{"compound": "a-In–Ga–Zn–O with cation ratio In:Ga:Zn = 1:2:1", "system": "H atom (neighbours Ga at 1.53 Å (which has 3 O); nearest O at 2.60 and 2.65 Å) at interstitial H (charge -1; as H on metal; nearest metals Ga at 1.5 Å, Zn at 2.3 Å, Ga at 3.1 Å, Ga at 3.2 Å and Ga at 3.2 Å)", "method": "LAK on r2SCAN geometries", "remark": "such values missed their lab check, which had only other elements; a learned potential made the glass; usually not the lowest form at this charge", "²H quadrupole coupling C_Q (eQV_zz/h) [MHz]": 0.084, "ηQ": 0.14}
{"compound": "a-In–Ga–Zn–O with cation ratio In:Ga:Zn = 4:1:1", "system": "H atom (of a hydroxyl; nearest O at 0.978 and 2.15 Å; its O has In at 2.15 Å (which has 6 O), In at 2.16 Å (5 O)) at interstitial H (charge -1; as a hydroxyl; nearest metals In at 2.6 Å, In at 2.7 Å, In at 2.8 Å, Zn at 3.2 Å and In at 3.2 Å)", "method": "LAK on r2SCAN geometries", "remark": "such values missed their lab check, which had only other elements; a learned potential made the glass; it may ionize in a larger cell; metals trap two of the electrons, and in HSE06 such forms are almost never as stable as charge +1", "²H quadrupole coupling C_Q (eQV_zz/h) [MHz]": 0.259, "ηQ": 0.05}
{"compound": "a-In–Ga–Zn–O with cation ratio In:Ga:Zn = 1:4:1", "system": "H atom (of a hydroxyl; nearest O at 0.966 and 2.23 Å; its O has Zn at 2.01 Å (which has 4 O), Ga at 2.01 Å (5 O)) at interstitial H (charge +1; as a hydroxyl; nearest metals Ga at 2.4 Å, Ga at 2.4 Å, Zn at 2.4 Å, Ga at 2.8 Å and Zn at 3.1 Å)", "method": "LAK on r2SCAN geometries", "remark": "such values missed their lab check, which had only other elements; a learned potential made the glass", "²H quadrupole coupling C_Q (eQV_zz/h) [MHz]": 0.305, "ηQ": 0.04}
{"compound": "a-In–Ga–Zn–O with cation ratio In:Ga:Zn = 10:1:1", "system": "H atom (of a hydroxyl; nearest O at 0.996 and 1.77 Å; its O has Ga at 1.86 Å (which has 5 O), In at 2.24 Å (6 O)) at interstitial H (charge +1; as a hydroxyl; nearest metals Ga at 2.4 Å, In at 2.6 Å, In at 2.8 Å, In at 2.9 Å and Zn at 3.2 Å)", "method": "HSE06 on r2SCAN geometries", "remark": "such values missed their lab check, which had only other elements; a learned potential made the glass; includes a lasting rearrangement of the glass", "²H quadrupole coupling C_Q (eQV_zz/h) [MHz]": 0.202, "ηQ": 0.07}
{"compound": "a-In–Ga–Zn–O with cation ratio In:Ga:Zn = 1:3:2", "system": "H atom (neighbours Ga at 1.82 Å (which has 4 O), In at 2.10 Å (5 O); nearest O at 2.35 and 2.55 Å) at interstitial H (charge -1; as H on metal; nearest metals Ga at 1.8 Å, In at 2.1 Å, Ga at 2.5 Å, Zn at 2.6 Å and Ga at 2.6 Å)", "method": "r²SCAN", "remark": "such values missed their lab check, which had only other elements; a learned potential made the glass; usually not the lowest form at this charge", "²H quadrupole coupling C_Q (eQV_zz/h) [MHz]": 0.023, "ηQ": 0.80}
{"compound": "a-In–Ga–Zn–O with cation ratio In:Ga:Zn = 2:1:3", "system": "H atom (neighbours In at 1.74 Å (which has 4 O); nearest O at 2.39 and 2.64 Å) at an O vacancy holding two H (charge 0; as two H on metals; the missing O was bonded to 4 In; nearest metals In at 2.2 Å, In at 2.3 Å, In at 2.4 Å, In at 2.8 Å and Zn at 3.0 Å)", "method": "LAK on r2SCAN geometries", "remark": "such values missed their lab check, which had only other elements; a learned potential made the glass", "²H quadrupole coupling C_Q (eQV_zz/h) [MHz]": 0.059, "ηQ": 0.02}
{"compound": "amorphous In-Ga-Zn oxide (In:Ga:Zn = 3:1:1)", "system": "H atom (neighbours Ga at 1.55 Å (which has 4 O), Ga at 2.14 Å (4 O); nearest O at 2.52 and 2.52 Å; H at 2.26 Å) at an O vacancy holding two H (charge 0; as two H on metals; the missing O was bonded to 1 In and 2 Ga; nearest metals Ga at 2.0 Å, Ga at 2.2 Å, In at 2.7 Å, In at 3.4 Å and In at 3.6 Å)", "method": "r²SCAN", "remark": "such values missed their lab check, which had only other elements; a learned potential made the glass", "²H quadrupole coupling C_Q (eQV_zz/h) [MHz]": 0.086, "ηQ": 0.11}
{"compound": "a-In–Ga–Zn–O with cation ratio In:Ga:Zn = 5:1:3", "system": "H atom (neighbours Zn at 1.73 Å (which has 4 O), In at 1.96 Å (5 O); nearest O at 2.51 and 2.61 Å) at an O vacancy holding one H (charge -1; as H on metal; the missing O was bonded to 1 In, 1 Ga and 1 Zn; nearest metals Zn at 1.5 Å, In at 2.1 Å, Ga at 2.5 Å, Zn at 3.3 Å and Zn at 3.4 Å)", "method": "HSE06 on r2SCAN geometries", "remark": "such values missed their lab check, which had only other elements; a learned potential made the glass; it may ionize in a larger cell; metals trap two of the electrons, and in HSE06 such forms are almost never as stable as charge +1", "²H quadrupole coupling C_Q (eQV_zz/h) [MHz]": 0.037, "ηQ": 0.86}
{"compound": "amorphous In-Ga-Zn oxide (In:Ga:Zn = 1:1:2)", "system": "H atom (neighbours In at 1.80 Å (which has 4 O), Zn at 1.97 Å (4 O); nearest O at 2.50 and 2.63 Å) at an O vacancy holding two H (charge 0; as two H on metals; the missing O was bonded to 1 In, 1 Ga and 2 Zn; nearest metals In at 2.1 Å, Zn at 2.1 Å, Zn at 2.1 Å, Ga at 2.5 Å and Zn at 3.4 Å)", "method": "r²SCAN", "remark": "such values missed their lab check, which had only other elements; a learned potential made the glass", "²H quadrupole coupling C_Q (eQV_zz/h) [MHz]": 0.057, "ηQ": 0.07}
{"compound": "a-Ga-Zn-O (cation ratio Ga:Zn = 2:1)", "system": "H atom (neighbours Ga at 1.58 Å (which has 3 O), Zn at 1.78 Å (4 O); nearest O at 2.38 and 2.61 Å) at an O vacancy holding two H (charge +2; as one H on metal and a hydroxyl; the missing O was bonded to 2 Ga and 2 Zn; nearest metals Ga at 1.7 Å, Ga at 2.3 Å, Zn at 2.4 Å, Zn at 2.5 Å and Ga at 3.5 Å)", "method": "r²SCAN", "remark": "such values missed their lab check, which had only other elements; a learned potential made the glass", "²H quadrupole coupling C_Q (eQV_zz/h) [MHz]": 0.093, "ηQ": 0.18}
{"compound": "a-In–Ga–Zn–O with cation ratio In:Ga:Zn = 2:1:2", "system": "H atom (of a hydroxyl; nearest O at 0.971 and 2.26 Å; its O has Ga at 2.10 Å (which has 5 O), Zn at 2.14 Å (5 O), In at 2.19 Å (6 O)) at interstitial H (charge -1; as a hydroxyl; nearest metals Ga at 2.3 Å, Ga at 2.5 Å, Ga at 2.6 Å, Zn at 2.6 Å and In at 2.6 Å)", "method": "HSE06 on r2SCAN geometries", "remark": "such values missed their lab check, which had only other elements; a learned potential made the glass; metals trap two of the electrons, and in HSE06 such forms are almost never as stable as charge +1; includes a lasting rearrangement of the glass", "²H quadrupole coupling C_Q (eQV_zz/h) [MHz]": 0.280, "ηQ": 0.03}
{"compound": "InGaZnO4 in a low-density amorphous state at 4.75 g/cm³", "system": "H atom (neighbours Zn at 1.62 Å (which has 3 O), In at 1.93 Å (4 O), In at 2.22 Å (3 O); nearest O at 2.50 and 2.55 Å) at an O vacancy holding one H (charge -1; as H on metal; the missing O was bonded to 3 In; nearest metals In at 1.7 Å, In at 1.7 Å, In at 2.2 Å, Zn at 3.1 Å and Zn at 3.3 Å)", "method": "r²SCAN", "remark": "such values missed their lab check, which had only other elements; a learned potential made the glass; it may ionize in a larger cell; metals trap two of the electrons, and in HSE06 such forms are almost never as stable as charge +1; the sign means little, as η is near 1", "²H quadrupole coupling C_Q (eQV_zz/h) [MHz]": -0.050, "ηQ": 0.93}
{"compound": "a-In-Ga-O (cation ratio In:Ga = 1:1)", "system": "H atom (of a hydroxyl; nearest O at 0.973 and 2.25 Å; its O has Ga at 2.09 Å (which has 4 O), In at 2.40 Å (6 O), In at 2.40 Å (6 O)) at interstitial H (charge -1; as a hydroxyl; nearest metals Ga at 2.6 Å, In at 2.6 Å, In at 2.6 Å, Ga at 3.1 Å and In at 3.2 Å)", "method": "r²SCAN", "remark": "such values missed their lab check, which had only other elements; a learned potential made the glass; it may ionize in a larger cell; metals trap two of the electrons, and in HSE06 such forms are almost never as stable as charge +1; includes a lasting rearrangement of the glass", "²H quadrupole coupling C_Q (eQV_zz/h) [MHz]": 0.280, "ηQ": 0.03}
{"compound": "a-In–Ga–Zn–O with cation ratio In:Ga:Zn = 1:3:6", "system": "H atom (neighbours Zn at 1.65 Å (which has 3 O), Zn at 1.68 Å (3 O); nearest O at 2.76 and 2.85 Å) at an O vacancy holding one H (charge +1; as H on metal; the missing O was bonded to 1 In, 1 Ga and 2 Zn; nearest metals Zn at 1.9 Å, Zn at 2.0 Å, Ga at 2.4 Å, In at 2.4 Å and Zn at 2.9 Å)", "method": "r²SCAN", "remark": "such values missed their lab check, which had only other elements; a learned potential made the glass", "²H quadrupole coupling C_Q (eQV_zz/h) [MHz]": 0.086, "ηQ": 0.08}
{"compound": "a-In-Zn-O (cation ratio In:Zn = 1:5)", "system": "H atom (of a hydroxyl; nearest O at 1.006 and 1.57 Å; its O has Zn at 1.97 Å (which has 4 O), Zn at 2.01 Å (4 O), Zn at 2.06 Å (4 O)) at interstitial H (charge +1; as a hydroxyl; nearest metals Zn at 2.2 Å, Zn at 2.3 Å, Zn at 2.4 Å, Zn at 2.5 Å and Zn at 2.6 Å)", "method": "LAK on r2SCAN geometries", "remark": "such values missed their lab check, which had only other elements; a learned potential made the glass", "²H quadrupole coupling C_Q (eQV_zz/h) [MHz]": 0.169, "ηQ": 0.08}
{"compound": "amorphous In-Ga-Zn oxide (In:Ga:Zn = 3:2:1)", "system": "H atom (of a hydroxyl; nearest O at 0.970 and 2.44 Å; its O has Ga at 1.89 Å (which has 4 O), In at 2.22 Å (6 O); H at 1.60 Å) at an O vacancy holding two H (charge +2; as one H on metal and a hydroxyl; the missing O was bonded to 1 In, 1 Ga and 1 Zn; nearest metals Zn at 1.9 Å, Ga at 1.9 Å, In at 2.3 Å, Ga at 3.3 Å and In at 3.7 Å)", "method": "HSE06 on r2SCAN geometries", "remark": "such values missed their lab check, which had only other elements; a learned potential made the glass", "²H quadrupole coupling C_Q (eQV_zz/h) [MHz]": 0.280, "ηQ": 0.08}
{"compound": "amorphous Ga-Zn oxide (Ga:Zn = 5:1)", "system": "H atom (neighbours Ga at 1.54 Å (which has 3 O); nearest O at 2.28 and 2.49 Å) at an O vacancy with one H 2.0 Å away (charge -1; as H on metal; the missing O was bonded to 3 Ga; the metals nearest to the vacant site are Ga at 1.2 Å, Ga at 1.5 Å, Ga at 2.9 Å, Ga at 3.3 Å and Ga at 3.5 Å)", "method": "HSE06 on r2SCAN geometries", "remark": "such values missed their lab check, which had only other elements; a learned potential made the glass; metals trap two of the electrons; includes a lasting rearrangement of the glass", "²H quadrupole coupling C_Q (eQV_zz/h) [MHz]": 0.079, "ηQ": 0.22}
{"compound": "a-In-Ga-O (cation ratio In:Ga = 1:2)", "system": "H atom (neighbours Ga at 1.55 Å (which has 4 O); nearest O at 2.74 and 2.83 Å) at an O vacancy holding one H (charge +1; as H on metal; the missing O was bonded to 2 In and 1 Ga; nearest metals Ga at 1.9 Å, In at 2.7 Å, Ga at 3.0 Å, Ga at 3.2 Å and In at 3.2 Å)", "method": "HSE06 on r2SCAN geometries", "remark": "such values missed their lab check, which had only other elements; a learned potential made the glass", "²H quadrupole coupling C_Q (eQV_zz/h) [MHz]": 0.077, "ηQ": 0.02}
{"compound": "a-Ga-Zn-O (cation ratio Ga:Zn = 1:5)", "system": "H atom (of a hydroxyl; nearest O at 0.971 and 1.92 Å; its O has Zn at 1.97 Å (which has 4 O), Zn at 1.98 Å (4 O), Zn at 2.46 Å (5 O)) at interstitial H (charge +1; as a hydroxyl; nearest metals Zn at 2.3 Å, Zn at 2.3 Å, Zn at 2.5 Å, Zn at 2.6 Å and Zn at 2.6 Å)", "method": "HSE06 on r2SCAN geometries", "remark": "such values missed their lab check, which had only other elements; a learned potential made the glass", "²H quadrupole coupling C_Q (eQV_zz/h) [MHz]": 0.277, "ηQ": 0.06}
{"compound": "a-In–Ga–Zn–O with cation ratio In:Ga:Zn = 5:1:6", "system": "H atom (neighbours Ga at 1.57 Å (which has 3 O), Zn at 1.72 Å (3 O); nearest O at 2.48 and 2.59 Å) at an O vacancy with one H 3.2 Å away (charge -1; as H on metal; the missing O was bonded to 1 In, 1 Ga and 1 Zn; the metals nearest to the vacant site are In at 1.7 Å, In at 2.0 Å, In at 2.3 Å, Zn at 2.3 Å and Zn at 3.7 Å)", "method": "HSE06 on r2SCAN geometries", "remark": "such values missed their lab check, which had only other elements; a learned potential made the glass; the structure isn't a minimum in HSE06; metals trap two of the electrons, and in HSE06 such forms are almost never as stable as charge +1", "²H quadrupole coupling C_Q (eQV_zz/h) [MHz]": 0.097, "ηQ": 0.15}
{"compound": "amorphous In-Zn oxide (In:Zn = 5:1)", "system": "H atom (neighbours In at 1.90 Å (which has 5 O), In at 1.91 Å (4 O); nearest O at 2.42 and 2.70 Å) at an O vacancy holding one H (charge +1; as H on metal; the missing O was bonded to 4 In; nearest metals In at 2.0 Å, In at 2.3 Å, In at 2.5 Å, In at 2.9 Å and Zn at 3.4 Å)", "method": "LAK on r2SCAN geometries", "remark": "such values missed their lab check, which had only other elements; a learned potential made the glass", "²H quadrupole coupling C_Q (eQV_zz/h) [MHz]": 0.042, "ηQ": 0.78}
{"compound": "a-Ga-Zn-O (cation ratio Ga:Zn = 1:1)", "system": "H atom (of a hydroxyl; nearest O at 1.046 and 1.48 Å; its O has Ga at 1.86 Å (which has 4 O), Zn at 2.16 Å (4 O), Zn at 2.20 Å (4 O)) at interstitial H (charge -1; as a hydroxyl; nearest metals Ga at 2.3 Å, Zn at 2.4 Å, Zn at 2.6 Å, Zn at 2.7 Å and Zn at 2.9 Å)", "method": "r²SCAN", "remark": "such values missed their lab check, which had only other elements; a learned potential made the glass; metals trap two of the electrons", "²H quadrupole coupling C_Q (eQV_zz/h) [MHz]": 0.109, "ηQ": 0.13}
{"compound": "a-In-Zn-O (cation ratio In:Zn = 1:1)", "system": "H atom (neighbours Zn at 1.60 Å (which has 3 O), Zn at 1.71 Å (3 O); nearest O at 2.83 and 2.91 Å) at an O vacancy holding one H (charge +1; as H on metal; the missing O was bonded to 1 In and 2 Zn; nearest metals Zn at 1.8 Å, Zn at 1.9 Å, In at 2.4 Å, In at 3.4 Å and Zn at 3.5 Å)", "method": "HSE06 on r2SCAN geometries", "remark": "such values missed their lab check, which had only other elements; a learned potential made the glass", "²H quadrupole coupling C_Q (eQV_zz/h) [MHz]": 0.065, "ηQ": 0.51}
{"compound": "Ga2O3 in the amorphous state", "system": "H atom (of a hydroxyl; nearest O at 0.969 and 2.55 Å; its O has Ga at 1.87 Å (which has 4 O), Ga at 2.22 Å (5 O)) at interstitial H (charge +1; as a hydroxyl; nearest metals Ga at 2.4 Å, Ga at 2.7 Å, Ga at 3.1 Å, Ga at 3.3 Å and Ga at 3.3 Å)", "method": "HSE06 on r2SCAN geometries", "remark": "such values missed their lab check, which had only other elements; a learned potential made the glass", "²H quadrupole coupling C_Q (eQV_zz/h) [MHz]": 0.295, "ηQ": 0.07}
{"compound": "a-In-Zn-O (cation ratio In:Zn = 1:3)", "system": "H atom (of a hydroxyl; nearest O at 0.977 and 1.99 Å; its O has Zn at 1.94 Å (which has 4 O), Zn at 2.14 Å (5 O), In at 2.45 Å (4 O)) at interstitial H (charge -1; as a hydroxyl; nearest metals Zn at 2.4 Å, Zn at 2.9 Å, In at 2.9 Å, Zn at 2.9 Å and In at 3.0 Å)", "method": "HSE06 on r2SCAN geometries", "remark": "such values missed their lab check, which had only other elements; a learned potential made the glass; it may ionize in a larger cell; metals trap two of the electrons, and in HSE06 such forms are almost never as stable as charge +1; includes a lasting rearrangement of the glass", "²H quadrupole coupling C_Q (eQV_zz/h) [MHz]": 0.266, "ηQ": 0.03}
{"compound": "amorphous In-Ga oxide (In:Ga = 2:1)", "system": "H atom (neighbours Ga at 1.73 Å (which has 4 O), In at 1.82 Å (4 O); nearest O at 2.34 and 2.49 Å) at an O vacancy with one H 4.3 Å away (charge -1; as H on metal; the missing O was bonded to 2 In and 1 Ga; the metals nearest to the vacant site are In at 1.8 Å, In at 2.0 Å, In at 2.2 Å, In at 2.3 Å and In at 3.8 Å)", "method": "r²SCAN", "remark": "such values missed their lab check, which had only other elements; a learned potential made the glass; it may ionize in a larger cell; metals trap two of the electrons, and in HSE06 such forms are almost never as stable as charge +1", "²H quadrupole coupling C_Q (eQV_zz/h) [MHz]": 0.095, "ηQ": 0.07}
{"compound": "a-In-Ga-O (cation ratio In:Ga = 3:1)", "system": "H atom (neighbours In at 1.97 Å (which has 5 O), In at 2.12 Å (5 O), In at 2.38 Å (5 O); nearest O at 2.60 and 2.62 Å) at an O vacancy holding one H (charge +1; as H on metal; the missing O was bonded to 4 In; nearest metals In at 2.2 Å, In at 2.3 Å, In at 2.3 Å, In at 2.4 Å and In at 3.6 Å)", "method": "r²SCAN", "remark": "such values missed their lab check, which had only other elements; a learned potential made the glass", "²H quadrupole coupling C_Q (eQV_zz/h) [MHz]": -0.023, "ηQ": 0.60}
{"compound": "a-In-Ga-O (cation ratio In:Ga = 1:5)", "system": "H atom (neighbours Ga at 1.67 Å (which has 4 O), Ga at 1.82 Å (4 O); nearest O at 2.35 and 2.46 Å) at an O vacancy with two H 3.9 and 4.1 Å away (charge 0; as two H on metals; the missing O was bonded to 3 Ga; the metals nearest to the vacant site are Ga at 2.1 Å, Ga at 2.1 Å, Ga at 2.8 Å, Ga at 2.9 Å and Ga at 2.9 Å)", "method": "LAK on r2SCAN geometries", "remark": "such values missed their lab check, which had only other elements; a learned potential made the glass; includes a lasting rearrangement of the glass", "²H quadrupole coupling C_Q (eQV_zz/h) [MHz]": 0.051, "ηQ": 0.69}
{"compound": "a-Ga-Zn-O (cation ratio Ga:Zn = 1:2)", "system": "H atom (of a hydroxyl; nearest O at 0.998 and 1.71 Å; its O has Zn at 2.00 Å (which has 4 O), Zn at 2.03 Å (3 O), Zn at 2.05 Å (4 O)) at interstitial H (charge -1; as a hydroxyl; nearest metals Zn at 2.4 Å, Zn at 2.4 Å, Zn at 2.4 Å, Zn at 2.7 Å and Ga at 2.9 Å)", "method": "HSE06 on r2SCAN geometries", "remark": "such values missed their lab check, which had only other elements; a learned potential made the glass; it may ionize in a larger cell; metals trap two of the electrons, and in HSE06 such forms are almost never as stable as charge +1; includes a lasting rearrangement of the glass", "²H quadrupole coupling C_Q (eQV_zz/h) [MHz]": 0.197, "ηQ": 0.03}
{"compound": "amorphous In-Zn oxide (In:Zn = 1:2)", "system": "H atom (neighbours Zn at 1.60 Å (which has 3 O), In at 1.82 Å (5 O); nearest O at 2.37 and 2.43 Å) at interstitial H (charge -1; as H on metal; nearest metals Zn at 1.6 Å, In at 1.8 Å, Zn at 2.4 Å, Zn at 2.9 Å and Zn at 3.1 Å)", "method": "LAK on r2SCAN geometries", "remark": "such values missed their lab check, which had only other elements; a learned potential made the glass; usually not the lowest form at this charge", "²H quadrupole coupling C_Q (eQV_zz/h) [MHz]": 0.102, "ηQ": 0.11}
{"compound": "a-In-Zn-O (cation ratio In:Zn = 2:1)", "system": "H atom (of a hydroxyl; nearest O at 0.987 and 1.71 Å; its O has Zn at 1.99 Å (which has 4 O), In at 2.15 Å (5 O), Zn at 2.32 Å (5 O)) at interstitial H (charge +1; as a hydroxyl; nearest metals Zn at 2.3 Å, Zn at 2.4 Å, In at 2.7 Å, Zn at 2.9 Å and In at 2.9 Å)", "method": "r²SCAN", "remark": "such values missed their lab check, which had only other elements; a learned potential made the glass", "²H quadrupole coupling C_Q (eQV_zz/h) [MHz]": 0.226, "ηQ": 0.04}